Experiment gives KBr (Fm-3m) a zone-centre TO phonon of 117 cm⁻¹ (200 K). At the r²SCAN+D3 level, rock-salt potassium bromide [Fm-3m] shows a TO phonon wavenumber at the Brillouin zone centre of 123 cm-1.
At the BLYP level, NaBaP3O9 [P212121] shows a formation enthalpy of -2.4 eV per atom.